{"formula": "monoclinic zirconium(IV) oxide", "sg": "P21/c, #14", "case": "carbon substitutional on oxygen paired with a tantalum substitutional on zirconium, charge 0, spin 1/2, on the O site with 4 Zr at a mean 2.21 Å, about C1 symmetry, nucleus: Ta with 6 O at 1.95 to 2.28 Å and 1 C at 2.04 Å, part of the defect, 2.04 Å from the atom with the most spin", "xc": "HSE06", "remark": "transition-metal guests' couplings missed their lab check; this charge is never the stable one; the PAW potential made test molecules' isotropic parts too large; the isotropic part lacks core polarization; in a test radical the isotropic part was over 25% off the all-electron value", "¹⁸¹Ta principal hyperfine constant of smallest magnitude [MHz]": -57.8, "principal ¹⁸¹Ta HFCC (second largest in magnitude) [MHz]": -65.1, "¹⁸¹Ta hyperfine tensor principal value of largest magnitude [MHz]": -70.3}